DFT results

According to mBEEF, Co substituting for Ir (4-fold site) in Y2Ir3PdGa4 (C222) (1 in 9) (remark: doubtful: it includes the strain energy of another functional's geometry) has a substitution energy E$_{sub}$ of 0.94 eV.
According to HSE06, a scandium-for-zinc substitution (site 2 of 3) in 6H-ZnS (on 1 of 18 sublattice sites) (remark: doubtful: it includes the strain energy of another functional's geometry) has a substitution energy E$_{sub}$ of -0.37 eV.
At the PBEsol level, a beryllium-for-lithium substitution in antifluorite Li$_2$O (on 1 of 32 sublattice sites) (remark: doubtful) shows a substitution energy E$_{sub}$ of 2.55 eV.
According to PET-OMat-S+D3(BJ) (machine-learned potential), a tin-for-phosphorus substitution (next to 4 Al) in In$_2$Al$_5$P$_3$As$_4$ (R3m, No. 160) (on 1 of 9 sublattice sites) has a substitution energy E$_{sub}$ of 2.34 eV.
According to r²SCAN, O substituting for N in InGaNAs (Pmc21) (1 in 8) has a substitution energy E$_{sub}$ of -2.06 eV.
According to LDA, In substituting for Mg in MgSn2 (R32) (1 in 8) (remark: doubtful: it includes the strain energy of another functional's geometry) has a substitution energy E$_{sub}$ of 0.11 eV.
According to PBEsol, a selenium-for-tellurium substitution (next to 4 Cd) in ordered Cd$_{0.75}$Hg$_{0.25}$Te (Amm2, No. 38) (on 1 of 16 sublattice sites) has a substitution energy E$_{sub}$ of -0.29 eV.
According to PBEsol, an indium-for-copper substitution in Bi$_2$CuO$_4$ (I4/mmm, No. 139) (on 1 of 5 sublattice sites) has a substitution energy E$_{sub}$ of -1.04 eV.
According to SOGGA11, an indium-for-phosphorus substitution in chalcopyrite-type CuPN$_2$ (on 1 of 8 sublattice sites) (remark: doubtful: it includes the strain energy of another functional's geometry) has a substitution energy E$_{sub}$ of 3.31 eV.
According to r²SCAN, a copper-for-zinc substitution in ZnIn$_2$S$_2$Se$_2$ (P1, No. 1) (on 1 of 5 sublattice sites) has a substitution energy E$_{sub}$ of 1.86 eV.
At the HSE06 level, Cs substituting for Rb in RbCu2VS4 (Ama2) (1 in 4) shows a substitution energy E$_{sub}$ of -0.16 eV.
At the PBEsol level, Pb substituting for Si (9-fold site) in BaRh6Si4 (P-6m2) (1 in 12) shows a substitution energy E$_{sub}$ of 3.82 eV.
At the OFR2 level, an antimony-for-selenium substitution (site 7 of 8) in Ta$_2$WMoSe$_8$ (P1, No. 1) (on 1 of 16 sublattice sites) (remark: doubtful: it includes the strain energy of another functional's geometry) shows a substitution energy E$_{sub}$ of 2.11 eV.
At the PBEsol+D3(BJ) level, a sulfur-for-selenium substitution (site 2 of 4) in KAsSe$_2$ (Cc, No. 9) (on 1 of 16 sublattice sites) (remark: doubtful: it includes the strain energy of another functional's geometry) shows a substitution energy E$_{sub}$ of -0.32 eV.
According to SevenNet-l3i5 (machine-learned potential), I substituting for Te in La3Te4 (I-43d) (1 in 16) has a substitution energy E$_{sub}$ of 0.59 eV.
According to PET-MAD-S 1.6 (machine-learned potential), F substituting for N (next to 6 Nb) in ZrNb3N4 (P-6m2) (1 in 16) has a substitution energy E$_{sub}$ of 0.80 eV.
According to PET-OMat-S (machine-learned potential), an iridium-for-palladium substitution in Zr$_2$Pd$_2$InSb (I-42d, No. 122) (on 1 of 8 sublattice sites) has a substitution energy E$_{sub}$ of -0.26 eV.
According to PBEsol, Pb substituting for Al (3-fold site) in YAl3C3 (P63/mmc) (1 in 18) has a substitution energy E$_{sub}$ of 4.28 eV.
At the SevenNet-0+D3(BJ) (machine-learned potential) level, a chlorine-for-sulfur substitution (site 2 of 6) in Mg$_3$Cd$_4$S$_6$Se (Cm, No. 8) (on 1 of 12 sublattice sites) shows a substitution energy E$_{sub}$ of -0.46 eV.
According to PBEsol, F substituting for O (site 3 of 5) in Gd3TaO7 (C2221) (1 in 28) has a substitution energy E$_{sub}$ of 0.19 eV.
According to PBEsol, a rhodium-for-tin substitution in stannite Cu$_2$ZnSnS$_4$ (on 1 of 5 sublattice sites) has a substitution energy E$_{sub}$ of 1.29 eV.
According to r2SCAN+D3(BJ), a gallium-for-beryllium substitution in K$_2$SrBe$_2$F$_8$ (R-3m, No. 166) (on 1 of 8 sublattice sites) has a substitution energy E$_{sub}$ of 5.42 eV.
At the r²SCAN level, a cadmium-for-aluminum substitution in AgAlO$_2$ (Pna2$_1$, No. 33) (on 1 of 8 sublattice sites) shows a substitution energy E$_{sub}$ of 7.28 eV.
According to HSE06, a gallium-for-zinc substitution in Ti$_2$RuZn (P4/mmm, No. 123) (on 1 of 8 sublattice sites) has a substitution energy E$_{sub}$ of -0.59 eV.
At the r2SCAN+D3(BJ) level, a gallium-for-antimony substitution in tetradymite-type Sb$_2$SeTe$_2$ (on 1 of 14 sublattice sites) shows a substitution energy E$_{sub}$ of -0.17 eV.
According to r2SCAN+SOC, a zirconium-for-lanthanum substitution (6-fold site) in La$_3$Al$_2$ (P4/mbm, No. 127) (on 1 of 18 sublattice sites) (remark: doubtful: it includes the strain energy of another functional's geometry) has a substitution energy E$_{sub}$ of 0.71 eV.
At the vdW-DF3-opt2 level, an aluminum-for-germanium substitution (next to 2 Ge and 2 Si) in Sn$_2$Ge$_3$Si$_7$ (Cm, No. 8) (on 1 of 9 sublattice sites) (remark: doubtful: it includes the strain energy of another functional's geometry) shows a substitution energy E$_{sub}$ of 0.20 eV.
According to r²SCAN, a silicon-for-arsenic substitution in La$_6$As$_2$P$_3$Se (P-1, No. 2) (on 1 of 6 sublattice sites) has a substitution energy E$_{sub}$ of 2.48 eV.
At the MACE-MPA-0 (machine-learned potential) level, an yttrium-for-molybdenum substitution in α-MoB$_2$ (P6/mmm, No. 191) (on 1 of 8 sublattice sites) shows a substitution energy E$_{sub}$ of -1.29 eV.
At the LDA level, a bismuth-for-sulfur substitution (site 4 of 4) in TaWS$_4$ (R3m, No. 160) (on 1 of 16 sublattice sites) (remark: doubtful: it includes the strain energy of another functional's geometry) shows a substitution energy E$_{sub}$ of 2.27 eV.
According to r²SCAN, Y substituting for La in LaSc5Al4 (P4/mmm) (1 in 4) has a substitution energy E$_{sub}$ of 0.05 eV.
According to PBEsol, a sulfur-for-oxygen substitution in AuO (I4$_1$/a, No. 88) (on 1 of 16 sublattice sites) has a substitution energy E$_{sub}$ of 0.07 eV.